First-principles data

1. Si(100)-(2×1):Br with one Br per dimer Si atom, one impact of a neutral 5 eV Cl atom, perpendicular incidence, path 0.93 Å from Br lying 2.1 Å above the top and 0.70 Å from Si lying at the top itself, slab temperature 0 K, at the time of largest force on the projectile: r²SCAN+rVV10 on r²SCAN geometries (remark: not checked against measurements; one trajectory, not a mean) potential energy (relative to the slab at rest and the projectile far away) 2.56 eV
2. bare Si0.5Ge0.5(100), with buckled dimers (p(2×2)), one impact of a neutral 50 eV Ar atom, incident along the normal, on a line that passes 0.68 Å from Ge 4.4 Å below the top and 1.25 Å from Si 5.8 Å below the top, slab at 0 K, at the moment of the greatest force on the projectile: DFT (r2SCAN) (remark: not checked against measurements; one trajectory, not a mean) potential energy (relative to the slab at rest and the projectile far away) 32.65 eV
3. structurally rearranged amorphous Si<sub>3</sub>N<sub>4</sub> surface bearing NH<sub>2</sub> and NH groups, one impact of a neutral 35 eV Ar atom, at normal incidence, lateral offsets 1.12 Å from N (4.2 Å down from the top) and 0.41 Å from Si (5.2 Å down from the top), surface at 0 K, at F<sub>max</sub> on the projectile: DFT (r2SCAN) (remark: not checked against measurements; one trajectory, not a mean; a learned potential made the glass) potential energy (relative to the slab at rest and the projectile far away) 14.50 eV
4. fluorinated m-HfO<sub>2</sub>(-111) (18.3 F/nm²), one impact of a neutral 50 eV Ar atom, incident at 75° from the normal, on a line that passes 1.62 Å from F 0.6 Å above the top and 1.93 Å from F 1.8 Å above the top, slab at 0 K, at the moment of the greatest force on the projectile: DFT (r2SCAN) (remark: not checked against measurements; one trajectory, not a mean) potential energy (relative to the slab at rest and the projectile far away) 8.03 eV
5. reconstructed amorphous SiO<sub>2</sub> with F, one impact of a neutral 25 eV Kr atom, vertical incidence, aimed 0.1 Å from the highest Si, line passing 0.89 Å from an F at z = +0.8 Å and 0.10 Å from an Si at z = −0.4 Å (z up from the top), slab 0 K, at the projectile's peak force: r²SCAN+rVV10 on r²SCAN geometries (remark: not checked against measurements; one trajectory, not a mean; a learned potential made the glass) potential energy (relative to the slab at rest and the projectile far away) 10.92 eV
6. O-dosed clean W(110), 14.2 O atoms/nm², one impact of a neutral 15 eV Ar atom, incident along the normal, aimed at a point 0.1 Å from the middle of the widest gap between the top atoms, on a line that passes 1.47 Å from O 1.2 Å above the top and 1.59 Å from O 1.2 Å above the top, slab at 0 K, at the moment of the greatest force on the projectile: DFT (r2SCAN) (remark: not checked against measurements; one trajectory, not a mean) potential energy (relative to the slab at rest and the projectile far away) 10.90 eV
7. clean (0001) surface of ruthenium, one impact of a neutral 25 eV H atom, normal incidence, impact parameter 0.77 Å to a topmost Ru and 1.30 Å to a second Ru 2.0 Å below the top, T = 0 K, at maximum force on the projectile: RPBE on r²SCAN geometries (remark: not checked against measurements; one trajectory, not a mean; leaves out the loss to the electrons, which may be larger) potential energy (relative to the slab at rest and the projectile far away) 18.79 eV
8. GaN(0001) at an Cl coverage of 3/4 relative to the outermost Ga atoms, one impact of a neutral 25 eV Xe atom, straight down the normal, aimed 1.42 Å off the Cl atom sitting 1.8 Å above the top and 0.16 Å off the Ga atom sitting 0.1 Å below the top, slab at 0 K, at the point of strongest force on the projectile: r²SCAN+rVV10 on r²SCAN geometries (remark: not checked against measurements; one trajectory, not a mean) potential energy (relative to the slab at rest and the projectile far away) 10.64 eV